DFT results

stannite-type Cu2MnGeTe4(111) slab by r²SCAN (remark: may be polar) → surface energy σ 0.4 J/m2
L12 TaIr3(211) slab by r²SCAN → surface energy σ 3.4 J/m2
BaAuO2 in C2/m, (110) surface by r²SCAN (remark: may be polar) → surface energy σ 1.0 J/m2
MAX-phase Ti2GaC(10-11) slab by r²SCAN → surface energy σ 2.2 J/m2
GdCuO2(01-12) slab in #166 by r²SCAN → surface energy σ 0.7 J/m2
Li3PaS4(110) slab in #13 by r²SCAN → surface energy σ 0.4 J/m2
Mg2SnSiN4(102) slab in #121 by r²SCAN → surface energy σ 1.9 J/m2
Ti5Si3 in P63/mcm, (0001) surface by r²SCAN → surface energy σ 2.1 J/m2